Calculated properties

1. ferroelectric orthorhombic HfO2, nearest-neighbor La_Hf–Ta_Hf pair: HSE06 hybrid DFT (remark: some electrons of La_Hf–Ta_Hf(-5) may be the host's own; La_Hf–Ta_Hf(-5) may not be converged; some electrons of Ta_Hf(-4) may be the host's own) binding energy (positive if they attract) (La_Hf(-1) + Ta_Hf(-4) → La_Hf–Ta_Hf(-5)) -0.19 eV